O dangling bond (backed by two Hf) with Cl in place of the O near the interface of amorphous HfO2 on monolayer MoS2, 1.2 Å into the amorphous HfO2 from interface 2; HSE06+D3(BJ) (remark: one site in one model; not checked against measurements); passivation reaction energy (negative if exothermic) exchanging atoms with Cl2 molecules and O2 molecules (Fermi level at mid-gap of monolayer MoS2): -0.37 eV